DFT results

| crystal | space group | case | theory | remark | result |
|---|---|---|---|---|---|
| Cu | Fm-3m | ordered alloy with Ga on 1 of 16 Cu sites, neutral Cu15Ga cell of symmetry Im-3m, in tension along [110], other stresses relaxed | DFT (r2SCAN) | - | true stress at 8.1% elongation 4.81 GPa; true stress at 8.8% elongation 4.66 GPa; true stress at 10% elongation 4.16 GPa |
| orthorhombic HfSi$_{2}$ | #63 | C49, cell axes c < a < b, [001] tensile loading with transverse stresses relaxed to zero | DFT (r2SCAN) | - | true stress at 1% elongation 2.50 GPa; true stress at 2.5% elongation 6.12 GPa; true stress at 5% elongation 11.3 GPa; true stress at 7.5% elongation 14.7 GPa; true stress at 10% elongation 17.6 GPa |
| trigonal Ni$_{2}$Al$_{3}$ | #164 | Ni2Al3-type (D5₁₃), [2$\bar{1}$$\bar{1}$0] uniaxial-stress tension | DFT (r2SCAN) | - | true stress at 1% elongation 2.34 GPa; true stress at 2.5% elongation 5.73 GPa; true stress at 5% elongation 11.0 GPa; true stress at 7.5% elongation 15.6 GPa; true stress at 10% elongation 19.4 GPa; true stress at 12.5% elongation 22.4 GPa |
| TiN | #225 | ordered W-for-Ti substitution (1 per 8 Ti sites), neutral Ti7WN8 cell of symmetry Fm-3m, in tension along [100], other stresses relaxed | RPBE | - | true stress at 1% elongation 5.00 GPa; true stress at 2.5% elongation 11.4 GPa; true stress at 5% elongation 19.4 GPa; true stress at 7.5% elongation 24.5 GPa; true stress at 10% elongation 27.2 GPa; true stress at 12.5% elongation 28.1 GPa |
| BeTe | F-43m | in tension along [100], other stresses relaxed | DFT-PBEsol | past the first instability in r2SCAN | true stress at 45% elongation 24.7 GPa; true stress at 47.5% elongation 24.3 GPa; true stress at 50% elongation 22.5 GPa |